{"compound": "N2H4 adsorbed on Ru(10-15) already carrying 5.9 C2H5 adsorbates per square nanometre", "system": "periodic surface cell of 1.35 square nanometres", "method": "rev-vdW-DF2", "remark": "the layer has a lower arrangement that the search missed; the search may have missed a lower arrangement of the layer", "shortest bond from adsorbate N to surface Ru [Å]": 2.23, "longest N-H bond length within the adsorbate [Å]": 1.04, "N-N bond length within the adsorbate [Å]": 1.45}
{"compound": "NbP", "space_group": "I41md", "system": "free-standing 0.67 nm thick (100) film, 4 atomic layers, with 2.6 Cl atoms/nm² adsorbed in an ordered layer on the top face", "method": "r2SCAN meta-GGA", "relaxed interlayer spacing (layers 1 and 2 from the top) [Å]": 1.551, "relaxed interlayer spacing (layers 2 and 3 from the top) [Å]": 1.742, "relaxed interlayer spacing (layers 3 and 4 from the top) [Å]": 1.554}
{"compound": "a shorted capacitor of tetragonal (P4mm) PbZr0.5Ti0.5O3 (001) between Co-ended CoAl(001) electrodes", "system": "17 cation planes thick, ending in PbO, ordered alloy, CsCl-type CoAl strained to fit the film, abrupt single-domain model", "method": "PBEsol on r²SCAN+rVV10 geometries", "remark": "not checked against measurements; sensitive to spin", "out-of-plane electric field in the film (negative if it opposes the polarization) [MV/cm]": -2.2}
{"compound": "monoclinic HfO2", "space_group": "#14", "system": "Sn_Hf-Li_i pair, charge 0, spin 1/2, about C1 symmetry, nucleus: O with 1 Li at 2.07 Å, 3 Hf at 2.17 to 2.20 Å and 1 Sn at 2.45 Å, 2.45 Å from the atom with the most spin", "method": "PBEsol on HSE06 geometries", "remark": "this charge is never the stable one", "isotropic ¹⁷O hyperfine coupling a [MHz]": -76.0, "axial ¹⁷O hyperfine coupling b (A∥ = a + 2b) [MHz]": -10.5, "quadrupole coupling eQVzz/h of ¹⁷O [MHz]": 0.66, "net spin on the atom (in its Voronoi cell) [electrons]": 0.084}
{"compound": "Ni", "space_group": "#225", "system": "one sulfur atom captured by a single vacancy, ferromagnetic host, sulfur adjacent to 12 nickel atoms, counting the energy to form the vacancy, supplied by H2S giving off H2", "method": "RPBE", "remark": "not checked against measurements", "solution energy (without zero-point energy) [eV]": 0.93, "solution energy (with zero-point energy) [eV]": 0.82}
{"compound": "zinc-blende TeZn", "system": "N_Te-V_Te pair, lowest-energy configuration for each charge state", "method": "r2SCAN meta-GGA", "remark": "not checked against measurements", "relaxation volume (charge +1, Fermi level at the valence band top) [Å³]": -22.3, "relaxation volume (charge +1, Fermi level at the conduction band bottom) [Å³]": -6.1, "slope of the formation energy with tensile biaxial strain in the (001) plane (charge +1, Fermi level at the valence band top, minimum over orientations) [meV/%]": 28, "slope of the formation energy with tensile biaxial strain in the (001) plane (charge +1, Fermi level at the valence band top, maximum over orientations) [meV/%]": 81, "slope of the formation energy with tensile strain under uniaxial stress along [110] (charge +1, Fermi level at the valence band top, minimum over orientations) [meV/%]": -7, "slope of the formation energy with tensile strain under uniaxial stress along [110] (charge +1, Fermi level at the valence band top, maximum over orientations) [meV/%]": 44}
{"compound": "O interstitial near the o-Hf0.5Zr0.5O2(100)/a-SiO2 interface", "system": "1.6 Å into the orthorhombic Hf0.5Zr0.5O2 from interface 2, bonded to 2 Hf + 1 O + 1 Zr at charge +2, bonded to 1 Hf + 2 Zr at charge -2, Fermi level at the VBM of orthorhombic Hf0.5Zr0.5O2, against O2 molecules", "method": "HISS", "remark": "one site in one model; includes a wider rearrangement of the stack; the defect moves or rebonds away from this site; not checked against measurements", "formation energy (charge -1) [eV]": 4.25, "formation energy (charge -2) [eV]": 6.26}
{"compound": "pristine Co(0001)", "system": "I atom (bonded to C, and to 2 Co of the surface) of intact adsorbed EtI, areal coverage of 1.19 per square nanometer", "method": "r²SCAN ΔSCF on r²SCAN+rVV10 geometries", "remark": "its lab check passed, but had no case like this; at best metastable, as a reacted form is lower", "core-level I 3d5/2 binding energy (from the Fermi level, calibrated to one measured line) [eV]": 620.62}
{"compound": "an extra Ni atom in amorphous GeO2", "system": "charge 0, mean over cells' lowest sites", "method": "r2SCAN meta-GGA", "remark": "this method missed its lab check; a learned potential made the glass", "distance from Ni to its nearest atom [Å]": 1.86}
{"compound": "dissociation of adsorbed AlHF2 into adsorbed AlHF and F on Ir(111)", "method": "optB88-vdW//rev-vdW-DF2", "remark": "the same calculation in rev-vdW-DF2 missed its lab check; a bond is so stretched that an adsorbate may be little more than its pieces; no saddle was found on the path; the top lies below the separated reactants or products", "energy of the proposed path's top above the adsorbed reactant [eV]": 1.13}
{"compound": "diamond (C)", "system": "Se_C center, charge +1, spin 1/2, about Cs symmetry, nucleus: C with 4 C at 1.52 to 1.57 Å, 2.45 Å from the atom with the most spin, mean of 2 alike", "method": "DD-PBE0 on HSE06 geometries", "isotropic ¹³C hyperfine coupling a [MHz]": 47.6, "axial ¹³C hyperfine coupling b (A∥ = a + 2b) [MHz]": 0.81, "net spin on the atom (in its Voronoi cell) [electrons]": 0.024}
{"compound": "arsenic vacancy near the interface between HfO2 and Ga-terminated GaAs(001)", "system": "GaAs side of interface 1 (upper cation-terminated (001) face, against HfO2), 4.7 Å deep, coordinated by 4 Ga", "method": "HISS", "remark": "one site in one model; one charge is only metastable; the same calculation in HSE06 missed its lab check", "transition level above valence band of GaAs (+2/+1) [eV]": -0.05}
{"compound": "H transfer from adsorbed CH3N(CH3)CHC(CH2)O to the Ni/Si-terminated NiSi(010) surface (unit cell with b < a < c) to give CH3N(CH2)CHC(CH2)O* and H*", "method": "optB88-vdW//rev-vdW-DF2", "remark": "not checked against measurements", "reaction energy (each species adsorbed separately) [eV]": -0.36}
{"compound": "non-crystalline In–Ga–Zn oxide with [In]:[Ga]:[Zn] = 2:1:2", "system": "In atom (bonded to 5 O; to 4 O without the defect; 2.92 Å from the defect) at interstitial H (charge -1; as a hydroxyl; nearest metals Ga at 2.3 Å, Zn at 2.4 Å, In at 2.9 Å, Zn at 3.1 Å and In at 3.3 Å)", "method": "HSE06 on r²SCAN geometries", "remark": "such values missed their lab check, which had only other elements; a learned potential made the glass; the structure isn't a minimum in HSE06; metals trap two of the electrons, and in HSE06 such forms are almost never as stable as charge +1; includes a lasting rearrangement of the glass; the sign means little, as η is near 1", "quadrupole coupling C_Q of ¹¹⁵In [MHz]": -311}
{"compound": "SiO2 film on the Si(001) substrate in model 3", "system": "Si atom (bonded to 2 O at 1.67 Å, 1 B at 1.95 Å and 1 Si at 2.39 Å; bonded to the added B; 0.4 Å into the amorphous SiO2 from the interface) at a Si dangling bond (backed by three Si, a centre of the Pb family) with B in place of the Si (charge -1; spin moment 1 μB; 1.1 Å into the Si from the interface) in a stack", "method": "HSE06 hybrid DFT", "remark": "one small model of the interface", "intrinsic-atomic-orbital (IAO) charge of Si (ground state) [e]": 1.18}
{"compound": "CTa", "space_group": "#225", "system": "vacancy-mediated migration of Sn, substituting for C, as a complex with a vacant C site", "method": "optB86b-vdW on r²SCAN geometries", "remark": "not checked against measurements", "solute-vacancy binding energy (positive if they attract) [eV]": 0.33}
{"compound": "SiCH3 adsorbed on Si-terminated TaSi2(10-12) with 11.8 × 10¹⁴ atoms/cm² of predeposited Si", "system": "periodic surface cell of 1.53 square nanometres", "method": "rev-vdW-DF2", "remark": "the surface itself rearranges", "shortest bond from adsorbate Si to surface Si [Å]": 2.34, "C-H bond length within the adsorbate [Å]": 1.10, "C-Si bond length within the adsorbate [Å]": 1.89}
{"compound": "splitting of surface-bound CH3CH2OH into surface-bound CH3CH2O and H on the rhodium (111) surface already carrying 1.9 ethylcyclopentadienyl ligands per square nanometer", "system": "periodic surface cell of 1.57 square nanometres", "method": "harmonic transition-state theory on optB88-vdW//rev-vdW-DF2", "remark": "the same calculation in rev-vdW-DF2 missed its lab check on clean surfaces' barriers; any barrier to entering the layer is left out", "log10 of the reaction probability per collision from the gas (300 °C, if the layer doesn't block it)": -2.2}
{"compound": "HF/H3PO4 cleavage of the Si-O bond in Si(OH)2F-OH in water", "system": "3 more waters included explicitly, 1 mol dm⁻³ etchant with its components already associated, proceeds associatively", "method": "r²SCAN-D4/SMD//B3LYP-D4", "remark": "this method missed its lab check", "Gibbs energy barrier at 25 °C (largest rise from the reactants or any minimum reached first) [kJ/mol]": 32.4, "log10 of the Eyring rate per bond in s⁻¹ (25 °C, 1 mol/L of preassociated etchant)": 7.1}
{"compound": "entrance-channel complex of the gas-phase Pt(CH3)2(CO)2 + Cl → Pt(CH2)(CH3)(CO)2 + HCl abstraction", "system": "spin-1/2 state", "method": "ωB97X-D3(BJ)", "C-H distance (bond that the reaction breaks) [Å]": 1.10, "C-H Mayer bond order (bond that the reaction breaks)": 0.95, "Cl-H distance (bond that the reaction forms) [Å]": 3.00, "Cl-H Mayer bond order (bond that the reaction forms)": 0.00}
{"compound": "antipolar orthorhombic (Pbca) ZrO2 with La on 6.25% of the cation sites and Mo on 3.12% of the cation sites", "system": "stress-free, one quasi-random Zr29La2MoO64 cell", "method": "r²SCAN+rVV10", "remark": "not checked against measurements", "shortest edge of the pseudocubic cell [Å]": 5.071, "middle edge of the pseudocubic cell [Å]": 5.118, "longest edge of the pseudocubic cell [Å]": 5.282}
{"compound": "a-InGaO (In:Ga = 2:1)", "system": "O atom (neighbours Ga at 1.84 Å (which has 4 O), In at 2.08 Å (5 O), In at 2.19 Å (5 O); 2.13 Å from the defect) at an O vacancy (charge +2; the missing O was bonded to 2 In and 1 Ga; nearest metals Ga at 2.0 Å, In at 2.3 Å, In at 2.6 Å, Ga at 2.9 Å and Ga at 3.7 Å), broadening of 1 eV, energy axis shifted so the ZnO peak matches experiment", "method": "r²SCAN with half a core hole", "remark": "such values missed their lab check; a learned potential made the glass", "onset of the O K-edge absorption (where the cross-section reaches 0.25 Mb) [eV]": 531.59, "centroid of the O K-edge absorption (over 528 to 548 eV) [eV]": 538.52, "peak energy of the O K-edge absorption (1st of 3 peaks) [eV]": 534.8, "peak energy of the O K-edge absorption (2nd of 3 peaks) [eV]": 537.6, "peak energy of the O K-edge absorption (3rd of 3 peaks) [eV]": 543.8}
{"compound": "wurtzite AlN", "space_group": "P63mc", "system": "Hf on Al's site next to Zr on Al's site, charge +1, spin 1/2, about C1 symmetry, nucleus: Al with 4 N at 1.86 to 1.90 Å, 3.15 Å from the atom with the most spin", "method": "PBEsol on HSE06 geometries", "remark": "the isotropic part lacks core polarization", "isotropic ²⁷Al hyperfine coupling a [MHz]": 14.7, "axial ²⁷Al hyperfine coupling b (A∥ = a + 2b) [MHz]": 0.72}
{"compound": "vertical heterostructure of one GaSe monolayer on one polar α-In2Se3-type Al2Se3 monolayer", "system": "1×1 on 1×1 cells, the polar layer strained to fit", "method": "r²SCAN+rVV10", "remark": "not checked against measurements", "biaxial strain of the α-In2Se3-type Al2Se3 layer [%]": 0.08, "magnitude of the electrostatic potential step across a lone α-In2Se3-type Al2Se3 layer on this lattice [V]": 1.946, "biaxial strain of the GaSe layer [%]": 0.00}